Simulation summary

SnO2 (P3221) / r2SCAN meta-GGA (remark: doubtful: it includes the strain energy of another functional's geometry) / heat of formation -1.44 eV/atom; vs observed: SnO2 (cassiterite, P42/mnm): formation enthalpy -581 kJ/mol, or -2.01 eV/atom (298 K)
tetragonal PdPtMn2 (P4/mmm) / r2SCAN meta-GGA (remark: not the ground state; doubtful: it includes the strain energy of another functional's geometry) / heat of formation -0.59 eV/atom
BeZn4Se5 (I-4m2) / LAK (remark: doubtful: it includes the strain energy of another functional's geometry) / heat of formation -0.88 eV/atom
trigonal InCuNi (P3m1) / r2SCAN meta-GGA (remark: doubtful: it includes the strain energy of another functional's geometry) / heat of formation 0.00 eV/atom